Calculated properties

Calculations on Zr2CoH5 in P4/ncc with r²SCAN yield a mean Bader basin volume V_Bader of Zr of 13.5 Å³, a mean Bader basin volume V_Bader of Co of 12.9 Å³ and a mean Bader basin volume V_Bader of H of 5.4 Å³.
With HSE, we obtain for C8H16N6NiO4 in P21/c a calculated VBM–CBM gap of 4.58 eV.
With r²SCAN, we obtain for Mg2Cu6As5 in I4/mmm a plasma frequency of 4.95 eV, an rms Fermi velocity ⟨v_F²⟩^(1/2) of 7.24 ×10⁵ m/s, a product of resistivity and mean free path of 15.0 ×10⁻¹⁶ Ω m², a minimum plasma frequency of 4.77 eV, a maximum plasma frequency of 5.03 eV and a resistivity–mean free path product along the best axis of 14.2 ×10⁻¹⁶ Ω m².
Calculations on K2Sn2Si2O7 in P-3m1 with r²SCAN yield an electron effective mass in the ab plane of 0.44 mₑ and an electron m* (∥ c) of 1.2 mₑ.